First-principles data

formula & symmetry & functional & result & observed \\
\hline
Zr₁₁C₁₀O₂ & No. 164 & DFT (PBEsol) & density ρ 6.65 g/cm³; decomposition energy (negative if stable) 46 meV atom⁻¹; electronic density of states at the Fermi level N(E_F) 0.11 per eV per atom & - \\
MgV2O4 & I41/a & r²SCAN+U & density ρ 4.22 g/cm³; decomposition energy (negative if stable) -32 meV atom⁻¹ & MgV2O4 (spinel, Fd-3m): density 4.246 g/cm³ (X-ray density) \\
Ba₂NdN₂ & No. 71 & r²SCAN+rVV10 & density ρ 5.86 g/cm³; decomposition energy (negative if stable) 243 meV atom⁻¹; electronic density of states at the Fermi level N(E_F) 0.25 per eV per atom & - \\
LiGeBO₄ & No. 82 & r2SCAN meta-GGA & density ρ 3.67 g/cm³; decomposition energy (negative if stable) -16 meV atom⁻¹; E_coh per atom 5.55 eV per atom & - \\
ordered LiTa₀.₅Nb₀.₅O₂ & No. 38 & r²SCAN+rVV10 & density ρ 7.76 g/cm³; decomposition energy (negative if stable) -4 meV atom⁻¹; E_coh per atom 6.37 eV per atom & - \\
ordered Mg₀.₅Cd₀.₂₅Zn₀.₂₅Se & No. 121 & r²SCAN+rVV10 & density ρ 4.39 g/cm³; decomposition energy (negative if stable) 20 meV atom⁻¹; E_coh per atom 3.29 eV per atom & - \\
Ca3NTe & Pm-3m & r2SCAN meta-GGA & density ρ 3.83 g/cm³; decomposition energy (negative if stable) 116 meV atom⁻¹; E_coh per atom 3.87 eV per atom; electronic density of states at the Fermi level N(E_F) 0.31 per eV per atom & - \\
SbSeBr (antimony selenobromide) & No. 11 & r²SCAN+D4 & density ρ 5.14 g/cm³; decomposition energy (negative if stable) 23 meV atom⁻¹ & SbSeBr (Pnma): density 5.57 g/cm³ (298 K, X-ray) \\
Cu₂Nb₄O₁₁ & No. 15 & r2SCAN meta-GGA & density ρ 5.32 g/cm³; E_coh per atom 6.24 eV per atom & - \\
In2P3N7 & C2 & r2SCAN meta-GGA & density ρ 4.66 g/cm³; E_coh per atom 4.40 eV per atom & - \\
Y₇Cr₈O₂₄ & No. 6 & r2SCAN meta-GGA & density ρ 5.53 g/cm³; decomposition energy (negative if stable) 37 meV atom⁻¹; E_coh per atom 6.24 eV per atom & - \\
Be2Ge2AsP3 & C2 & r2SCAN meta-GGA & density ρ 3.81 g/cm³; decomposition energy (negative if stable) 4 meV atom⁻¹; E_coh per atom 3.86 eV per atom & - \\
ordered Cs₀.₁₂₅K₀.₈₇₅ & No. 225 & r2SCAN meta-GGA & density ρ 1.03 g/cm³; decomposition energy (negative if stable) 12 meV atom⁻¹; E_coh per atom 0.82 eV per atom; electronic density of states at the Fermi level N(E_F) 0.87 per eV per atom & - \\
Zr3O & P321 & r2SCAN meta-GGA & density ρ 6.67 g/cm³; decomposition energy (negative if stable) 78 meV atom⁻¹; E_coh per atom 6.42 eV per atom; electronic density of states at the Fermi level N(E_F) 0.44 per eV per atom & - \\
V₁₆Mo₁₆O₈₇Se & No. 160 & r²SCAN+rVV10 & density ρ 3.77 g/cm³; decomposition energy (negative if stable) 117 meV atom⁻¹; E_coh per atom 5.70 eV per atom & - \\
Ca4Bi2O & I4/mmm & r²SCAN+rVV10 & density ρ 5.41 g/cm³; decomposition energy (negative if stable) -65 meV atom⁻¹; E_coh per atom 4.16 eV per atom & - \\
Co₂₁Ge₂B₆ & No. 225 & r2SCAN meta-GGA & density ρ 8.59 g/cm³; decomposition energy (negative if stable) 27 meV atom⁻¹; E_coh per atom 5.08 eV per atom; electronic density of states at the Fermi level N(E_F) 0.78 per eV per atom & - \\
BiVMoO₇ & No. 4 & r²SCAN+rVV10 & density ρ 6.31 g/cm³; decomposition energy (negative if stable) 90 meV atom⁻¹; E_coh per atom 5.39 eV per atom & - \\
B35C2N35 & Pmm2 & HSE06+D3 & density ρ 2.32 g/cm³; decomposition energy (negative if stable) 89 meV atom⁻¹ & - \\
ordered CaSe₀.₅S₀.₅ & No. 166 & r²SCAN+rVV10 & density ρ 3.25 g/cm³; E_coh per atom 4.92 eV per atom & - \\
BiCl₃ (bismuth chloride) & No. 194 & r²SCAN+D4 & density ρ 3.93 g/cm³; decomposition energy (negative if stable) 93 meV atom⁻¹ & BiCl3 (phase not stated): density 4.75 g/cm³ (298 K) \\
Ba₂Mg₅Ag₅ & No. 47 & r2SCAN meta-GGA & density ρ 5.21 g/cm³; decomposition energy (negative if stable) 33 meV atom⁻¹; E_coh per atom 2.43 eV per atom; electronic density of states at the Fermi level N(E_F) 0.46 per eV per atom & - \\
Cs9Sc20S32 & P-3m1 & r²SCAN+rVV10 & density ρ 3.46 g/cm³; decomposition energy (negative if stable) 49 meV atom⁻¹; E_coh per atom 5.18 eV per atom; electronic density of states at the Fermi level N(E_F) 0.22 per eV per atom & - \\
HfW₂B₄ & No. 71 & r2SCAN meta-GGA & density ρ 13.85 g/cm³; decomposition energy (negative if stable) 48 meV atom⁻¹; E_coh per atom 7.35 eV per atom; electronic density of states at the Fermi level N(E_F) 0.29 per eV per atom & - \\